At the rev-vdW-DF2 level, As₂TeSe₂ (C2/m) shows a volume of 26 Å³ per atom.
According to DFT (r2SCAN), Ti₂TaSn (Fm3̄m) has a volume of 18 Å³ per atom.
At the r²SCAN+rVV10 level, lead metagermanate (R3̄) shows a ΔHf of -1.7 eV/atom.
At the DFT (r2SCAN) level, Ca₃RhC₄ (C2/m) shows a ΔHf of -0.3 eV/atom.
According to DFT (r2SCAN), Zr₇Ir₃ (P6₃mc) has a magnetization M of 0.0 μB per atom.
At the DFT (PBEsol) level, ordered Zr₄.₅Ti₀.₅In (Pmmm) shows a volume of 21 Å³ per atom.
According to DFT (r2SCAN), calcium polonide (Fm3̄m) has a theoretical density of 5.92 g/cm^3, a formation energy ΔEcp relative to the most competing phases of -428 meV atom⁻¹ and an E_coh of 3.77 eV/atom. As measured, CaPo (Fm-3m) has a density of 6.04 g/cm³ (halite type).
At the DFT (r2SCAN) level, TlY₅Te₅ (Cm) (temperature: 300) (remark: without scattering by electrons; metallic, and in good metals electrons carry most of the heat; the lattice part leaves out scattering by electrons, so may be too high) shows a κ_lat along the highest-conductivity axis (T = 300 K, r²SCAN) of 4.32 W/(m K), an average LTC at 300 K excluding isotope scattering, from r2SCAN Boltzmann transport calculations of 3.53 W/(m K), a lattice contribution to the thermal conductivity along a at 300 K (Boltzmann transport, r2SCAN functional) of 3.32 W/(m K), a lattice thermal conductivity along the b axis at 300 K (BTE, r2SCAN) of 4.32 W/(m K) and a c-axis phonon thermal conductivity κph at T = 300 K (Boltzmann transport equation, r²SCAN meta-GGA) of 3.26 W/(m K).
According to r²SCAN+rVV10, GeSiTe₃ (C2/m) has a compression modulus of 22 GPa.
According to G₀W₀@r²SCAN, InTaS₂ (P6̄m2) has a G0W0/r2SCAN relative band narrowing at EF of 2 %, a r2SCAN+G0W0 occupied QP bandwidth of 8.38 eV and a G0W0 quasiparticle weight at the Fermi level (r2SCAN starting point) of 0.697.
At the r²SCAN+U level, gadolinium bromotungstate (P1̄) shows a compression modulus of 46 GPa.
According to r²SCAN+rVV10, beta-magnesium molybdate has a magnetization M of 0.0 μB per atom.